First-principles data

r²SCAN run on diamond-cubic Ge, pair made of substitutional C and substitutional N, experimental lattice constants, q = -3 (remark: such values missed their lab check; one k-point can split like atoms by about 0.3 eV) finished: initial-state Ge 2p core-level binding energy shift relative to the pristine crystal for an atom 3.9 Å from the defect center = -0.63 eV, germanium 2p initial-state chemical shift in binding energy, referenced to the perfect lattice and averaged over the 2 atoms in the lower-valued of 2 distinct sets lying 4.1 Å from the centre of the defect = -0.72 eV, initial-state Ge 2p core-level binding energy shift relative to the pristine crystal for an atom 4.1 Å from the defect center (higher value of 2 inequivalent site types at that distance) = -0.57 eV, initial-state Ge 2p core-level binding energy shift relative to the pristine crystal for an atom 4.2 Å from the defect center = -0.53 eV, germanium 2p initial-state core-level shift (CLS) in binding energy with respect to the pristine crystal, for the one atom with the lower value among 2 inequivalent types 4.4 Å from the center of the defect = -0.73 eV, initial-state Ge 2p core-level binding energy shift relative to the pristine crystal, averaged over 2 atoms at 4.4 Å from the defect center (higher value of 2 inequivalent site types at that distance) = -0.38 eV